Calculated properties

With revTPSS, we obtain for monoclinic Na6CdSn2 (space group #12) a N(E) within ~0.2 eV of E_F of 0.139 states/eV per atom. Calculations on hexagonal Ga2S3 with PET-OMat-S (machine-learned potential) yield a ΔH_f of -0.7 eV/atom. In the lab, Ga2S3 (Cc) shows a formation enthalpy of -516.3 kJ/mol (298 K).